First-principles data

MACE-MPA-0 (machine-learned potential) gives tetragonal W3CrTa4N4 (I4mm, tetragonal) a formation enthalpy of -0.73 eV/atom.
r2SCAN meta-GGA gives monoclinic GeSi2 (P21/m, monoclinic) a formation enthalpy of 0.01 eV/atom.
SOGGA gives monoclinic Mo2Sb3 (C2/m, monoclinic) a formation enthalpy of -0.06 eV/atom.
HSE06 hybrid DFT gives rhombohedral Ga4Co3 (R-3m, rhombohedral) (remark: doubtful: it includes the strain energy of another functional's geometry) a formation enthalpy of -0.03 eV/atom.
AM05 gives orthorhombic Zn2MgTe3 (C2221, orthorhombic) (remark: doubtful: it includes the strain energy of another functional's geometry) a formation enthalpy of -0.45 eV/atom.
WC gives tetragonal RuNb8 (I4/mmm, tetragonal) (remark: doubtful: it includes the strain energy of another functional's geometry) a formation enthalpy of -0.12 eV/atom.
PET-MAD-S 1.6 (machine-learned potential) gives Rb2AuCl (R-3m) a formation enthalpy of -1.21 eV/atom.
HSE06 hybrid DFT predicts that GeSiO4 (Pmmm) has a formation enthalpy of -2.23 eV/atom.
r2SCAN meta-GGA predicts that tetragonal strontium stannate has a formation enthalpy of -2.51 eV/atom.
MS1 gives TiCoP (Pnma) (remark: doubtful: it includes the strain energy of another functional's geometry) a formation enthalpy of -1.11 eV/atom.
PET-MAD-S 1.6 (machine-learned potential) gives tetragonal Pt2ZrSr (P4/mmm, tetragonal) a formation enthalpy of -1.01 eV/atom.
vdW-DF-C09 predicts that La2AuSb4 (P-4m2) (remark: doubtful: it includes the strain energy of another functional's geometry) has a formation enthalpy of -0.78 eV/atom.
r2SCAN meta-GGA gives tetragonal ScY4Sb5 (I4/m, tetragonal) a formation enthalpy of -1.35 eV/atom.
GGA-PBEsol predicts that hexagonal GaAu2Mg (P63/mmc, hexagonal) has a formation enthalpy of -0.45 eV/atom.
GGA-PBEsol gives HfZr4BN4 (Cm) a formation enthalpy of -1.73 eV/atom.
PET-OMAD-S (machine-learned potential) predicts that tetragonal Ga2Ru4Sc3Hf3 (I4/mmm, tetragonal) has a formation enthalpy of -0.66 eV/atom.
PET-OMAD-S (machine-learned potential) gives monoclinic Ag2W5 (C2/m, monoclinic) a formation enthalpy of 0.32 eV/atom.
GGA-PBEsol predicts that orthorhombic Ir6Zr2HfSc3 (Cmmm, orthorhombic) has a formation enthalpy of -0.91 eV/atom.
GGA-PBEsol gives trigonal OsFeSrO6 (P312, trigonal) (remark: doubtful) a formation enthalpy of -1.65 eV/atom.
AM05 predicts that scheelite-type lutetium orthovanadate (remark: doubtful: it includes the strain energy of another functional's geometry) has a formation enthalpy of -3.02 eV/atom.
DFT-LDA gives trigonal Mg2SrF6 (P-31m, trigonal) a formation enthalpy of -3.96 eV/atom.
PET-OMat-S (machine-learned potential) predicts that Rh4CuNiAl6 (C2/m) has a formation enthalpy of -0.84 eV/atom.
r2SCAN+SOC predicts that tetragonal Ag5HfMg4 (P4/mmm, tetragonal) (remark: doubtful: it includes the strain energy of another functional's geometry) has a formation enthalpy of -0.15 eV/atom.
SG4 predicts that Sc6S2Se (C2/m) (remark: doubtful: it includes the strain energy of another functional's geometry) has a formation enthalpy of -1.13 eV/atom.
r2SCAN meta-GGA predicts that rhombohedral MoScO2 (R-3m, rhombohedral) has a formation enthalpy of -2.31 eV/atom.
GGA-PBEsol predicts that orthorhombic CdCu2SiS2Te2 (Fmm2, orthorhombic) has a formation enthalpy of -0.29 eV/atom.
HSE06 hybrid DFT predicts that tetragonal ZnRh3Hf4 (I4/mmm, tetragonal) (remark: doubtful: it includes the strain energy of another functional's geometry) has a formation enthalpy of -0.79 eV/atom.
MACE-MPA-0 (machine-learned potential) gives rhombohedral VZr2Se6 (R-3, rhombohedral) (remark: doubtful: it includes the strain energy of another functional's geometry) a formation enthalpy of -1.05 eV/atom.
GGA-PBEsol gives Pb2SeTe (C2/m) a formation enthalpy of -0.44 eV/atom.
HSE06 hybrid DFT predicts that orthorhombic K4Cs2I5Br (Amm2, orthorhombic) has a formation enthalpy of -1.72 eV/atom.
HSE06 hybrid DFT gives monoclinic Ga2Zn3MgY6 (Cm, monoclinic) a formation enthalpy of -0.47 eV/atom.
HSE06 hybrid DFT predicts that RbAgC2 (P4/mmm) has a formation enthalpy of 0.34 eV/atom.